DFT results

BaFeSbO6 [P312] / PBEsol+SOC / net magnetic moment μ: 0.33 Bohr magnetons per atom
Co4NiCu3 [R-3m] / SOGGA / net magnetic moment μ: 0.87 Bohr magnetons per atom
Co4PdCu [P-6] / PBEsol / net magnetic moment μ: 1.19 Bohr magnetons per atom
Mg2Sc2Mn [I4/mmm, No. 139] / PBEsol / net magnetic moment μ: 0.17 Bohr magnetons per atom
TiInF6 [R-3m] / r²SCAN / net magnetic moment μ: 0.11 Bohr magnetons per atom
FeWO4Cl [Pmmn, No. 59], magnetic configuration: parallel / rMS-RPBEl / net magnetic moment μ: 0.71 Bohr magnetons per atom
Co6Pt2FeNi [Amm2, No. 38] / GAM / net magnetic moment μ: 1.48 Bohr magnetons per atom
CeRu2Si2 [I4/mmm, No. 139] / PBEsol / net magnetic moment μ: 0.05 Bohr magnetons per atom